Formula  Symmetry  Method  Formation enthalpy [eV atom⁻¹]
Sc2SnSe4  C2/m  BLYP  -1.36